Simulation summary

At the PBEsol level, the ordered In0.5Ga0.5S(100) surface (Pmn21) (5.7 Å thick layer) shows a surface energy of 0.70 J/m².
At the PBEsol+D3(BJ) level, Mg2Cd4SeTe5 (Cm) (remark: doubtful: it includes the strain energy of another functional's geometry) shows an energy of mixing from Cd6SeTe5 and Mg6SeTe5 in the Cm structure of 6.130 meV/atom.
At the PBE+D3(BJ) level, a neutral Mo interstitial in WMoO4 (P-6m2) (24-atom cell, from the pure elements) shows a formation energy of 4.75 eV.
Experimentally, SiC (phase not stated) has a formation enthalpy of -0.343 eV/atom (298 K). At the WC level, wurtzite SiC (remark: doubtful: it includes the strain energy of another functional's geometry) shows a formation energy of -0.25 eV per atom.
At the PBE level, RhCoAl2 (P4/mmm) shows a density of states within about 0.2 eV of the Fermi level of 0.327 states/eV per atom, a mean Fermi velocity of 3.794 10⁵ m/s, a spin polarisation near the Fermi level of 29.22 % and a largest spin moment on one atom of 0.340 μB.
According to PBE, TiNbSi4 (Amm2) has a density of states within about 0.4 eV of the Fermi level of 0.392 states/eV per atom.
According to PBEsol, the Nd2O2Te(101) surface (I4/mmm) (3.8 Å thick layer) has a surface energy of 0.70 J/m².
According to PBE, a nitrogen atom occupying an oxygen lattice site (site 3 of 3) in ordered Mg0.8Zn0.2O (R-3m) (1 out of 20) has a substitution energy of 5.08 eV.
According to r2SCAN, ordered InP0.25As0.75 (R3m) has a computed widest gap near the Fermi level of 0.258 eV and a computed gap between filled and empty levels of 0.258 eV.
According to PBE, the (100) surface of RuIr6 (C2/m) (12.7 Å film) has a density of states within about 0.2 eV of the Fermi level of 1.148 states/eV per atom.
According to PBEsol, the Ti2HfCN2(010) surface (Imm2) (4.3 Å thick layer) has a surface energy of 1.77 J/m².
According to LDA, Ba2SrCaTi4O12 (Imm2) has a hole mass (harmonic mean over directions) of 1.153 m_e and a highest zone-centre vibration of the computed cell of 834.2 cm⁻¹.
According to PBEsol+D3(BJ), the ordered Mg0.5Hg0.5S(11-20) surface (R3m) (8.1 Å thick layer) has an electron affinity of 4.26 eV.
According to GFN1-xTB (tight binding), ordered Bi2Te0.5Se2.5 (R3m) has a volume of 26.4 Å³ per atom.
At the PBE+D3 level, AlIn3P3As (Amm2) (remark: doubtful: it includes the strain energy of another functional's geometry) shows an energy of mixing from In4P3As and Al4P3As in the Amm2 structure of 23.92 meV/atom.
According to rVV10, a neutral Hf vacancy in rock-salt HfN (Fm-3m) (32-atom cell) has a density of states within about 0.4 eV of the Fermi level of 0.283 states/eV per atom.